Simulation summary

We ran HSE06 on manganese at the gallium position in β-gallium oxide (ground-state structure at each charge state q) (remark: the supercell may bias an open shell's anisotropy; not checked against measurements) and found that its ΔE^f (q = +1, EF = Ev, hydrostatic, ΔV/V0 = -1.5%) is -52 meV, its ΔE^f (q = +1, EF = Ev, hydrostatic, ΔV/V0 = +1.5%) is 49 meV, its ΔE_form (-2% biaxial strain, (001) plane, q = +1, EF at VBM) is -122 meV, its ΔE_form (+2% biaxial strain, (001) plane, q = +1, EF at VBM) is 205 meV, its formation energy change ΔE_form at the VBM for defect charge +1 (uniaxial stress ∥ [100], -1% strain) is -21 meV and its formation energy change ΔE_form at the VBM for defect charge +1 (uniaxial stress ∥ [100], +1% strain) is 22 meV.